Calculated properties

DFT-HSE06 run on GaAlBP3 [Cm] finished: theoretical widest gap near the Fermi level = 1.553 eV, theoretical gap between filled and empty levels = 1.553 eV
DFT-HSE06 run on MgZn5S5Te [P3m1], neutral Zn-on-Mg antisite, 48-atom cell finished: theoretical widest gap near the Fermi level = 1.177 eV, theoretical gap between filled and empty levels = 1.177 eV
HISS run on Ga₄In₄As₃Sb₅ [P1, No. 1], neutral Sb(Ga) defect (site 4 of 4), supercell size: 32 atoms finished: theoretical widest gap near the Fermi level = 0.744 eV, theoretical gap between filled and empty levels = 0.744 eV
DFT-HSE06 run on Zn₈K₄SrRb₁₁Ge₈ [Cm, No. 8] (remark: doubtful) finished: theoretical widest gap near the Fermi level = 0.425 eV
DFT-HSE06 run on kesterite Cu2ZnSnSe4, substitutional Re on the Sn site, 1-in-5 replacement finished: theoretical widest gap near the Fermi level = 0.656 eV, theoretical gap between filled and empty levels = 0.656 eV, net spin moment of the cell = 1 μB, largest spin moment on one atom = 0.641 μB; vs observed: undoped Cu2ZnSnSe4 (tetragonal, I-4): band gap 1.0 eV
r²SCAN+D3(BJ) run on Y₂CI₂ [P3̄m1, No. 164] finished: theoretical widest gap near the Fermi level = 0.786 eV, theoretical gap between filled and empty levels = 0.786 eV
DD-RSH-CAM run on SrHOI [P63mc], neutral I interstitial, 32-atom cell finished: theoretical widest gap near the Fermi level = 3.332 eV, theoretical gap between filled and empty levels = 2.589 eV, net spin moment of the cell = 1 μB, largest spin moment on one atom = 0.390 μB
HISS run on Ba₂Ca₂SbBiS [I4mm, No. 107] finished: theoretical widest gap near the Fermi level = 1.223 eV, theoretical gap between filled and empty levels = 1.223 eV
B3PW91 run on InCuSi₂O₆ [R3, No. 146] (remark: doubtful) finished: theoretical widest gap near the Fermi level = 2.352 eV
rVV10 run on AlAsSe₃ [C2/m, No. 12], neutral V(Se) defect (next to 3 Al), supercell size: 30 atoms finished: theoretical widest gap near the Fermi level = 0.589 eV, theoretical gap between filled and empty levels = 0.589 eV
DFT-HSE06 run on CdCrF6 [R-3] (remark: doubtful) finished: theoretical widest gap near the Fermi level = 3.146 eV
DFT-HSE06 run on SnMnNa₂Se₄ [P4̄, No. 81], neutral V(Na) defect (site 1 of 2), supercell size: 32 atoms finished: theoretical widest gap near the Fermi level = 1.870 eV, theoretical gap between filled and empty levels = 0.000 eV, net spin moment of the cell = 1 μB, largest spin moment on one atom = 4.534 μB
DD-RSH-CAM run on NiCa₂Te₄O₁₀Cl₂ [P1̄, No. 2], Bi(Te) defect (4-fold site), substitution level 1/8 finished: theoretical widest gap near the Fermi level = 2.749 eV, theoretical gap between filled and empty levels = 2.749 eV, net spin moment of the cell = 3 μB, largest spin moment on one atom = 1.839 μB
M06-SX run on AgBC₄N₄ [P4̄3m, No. 215] finished: theoretical widest gap near the Fermi level = 6.664 eV, theoretical gap between filled and empty levels = 6.664 eV
AM05 run on Hf2WIrO8 [Cmmm], neutral O vacancy (next to 2 Hf and 1 Ir), 24-atom cell (remark: doubtful) finished: theoretical widest gap near the Fermi level = 0.213 eV
DFT (LDA) run on wurtzite-stannite ZnCu₂GeS₄ finished: theoretical widest gap near the Fermi level = 0.486 eV, theoretical gap between filled and empty levels = 0.486 eV; vs observed: band gap 2.25 eV (wurtz-stannite, direct)
DFT-r2SCAN run on AlCuI₄ [I4̄, No. 82] finished: theoretical widest gap near the Fermi level = 3.057 eV, theoretical gap between filled and empty levels = 3.057 eV
ωB97X run on Mg2SnSiN4 [P21], neutral N vacancy (site 1 of 4), 32-atom cell (remark: doubtful) finished: theoretical widest gap near the Fermi level = 5.129 eV
DFT-HSE06 run on HfGeO₄ [C2/c, No. 15], Ta(Hf) defect, substitution level 1/4 finished: theoretical widest gap near the Fermi level = 3.686 eV, theoretical gap between filled and empty levels = 2.137 eV, net spin moment of the cell = 1 μB, largest spin moment on one atom = 0.772 μB
DFT-r2SCAN run on Li₂NaH₃N₂ [Pm, No. 6], C(N) defect (4-fold site), substitution level 1/8 (remark: doubtful) finished: theoretical widest gap near the Fermi level = 0.892 eV
DFT-HSE06 run on Cs₃TeO₄F [P4̄3m, No. 215], S(O) defect, substitution level 1/16 finished: theoretical widest gap near the Fermi level = 4.410 eV, theoretical gap between filled and empty levels = 4.410 eV
r²SCAN0 run on layered NbLiO₂ (remark: doubtful) finished: theoretical widest gap near the Fermi level = 3.303 eV
DFT-HSE06 run on Sc3In2AlN6 [P-3m1], neutral Al-on-Sc antisite (site 1 of 2), 36-atom cell finished: theoretical widest gap near the Fermi level = 2.849 eV, theoretical gap between filled and empty levels = 2.849 eV
DFT-HSE06 run on SnPb₂S₂Se [Pm, No. 6], Br(S) defect (site 4 of 4), substitution level 1/8 finished: theoretical widest gap near the Fermi level = 0.219 eV, theoretical gap between filled and empty levels = 0.000 eV